DFT results

Formula; Case; Functional; Result
solid Si6O7Cl10 (SMILES Cl[Si]1(Cl)O[Si](Cl)(Cl)O[Si]2(Cl)O[Si](Cl)(Cl)O[Si](Cl)(Cl)O[Si](Cl)(O1)O2); molecular crystal, SG P21/m, 2 f.u./primitive cell; rev-vdW-DF2; "mean Si–Cl bond distance 2.031 Å; mean Si–O bond distance 1.623 Å; closest approach of chlorine and silicon atoms in different molecules 3.82 Å; closest intermolecular Cl···Cl contact 3.54 Å; closest approach of chlorine and oxygen atoms in different molecules 3.51 Å"
SiCl4 (solid); molecular crystal, SG P21/c, 4 f.u./primitive cell, hypothetical packing modeled on the Ge analog; rev-vdW-DF2; "mean Si–Cl bond distance 2.035 Å; closest approach of chlorine and silicon atoms in different molecules 4.01 Å; closest intermolecular Cl···Cl contact 3.67 Å"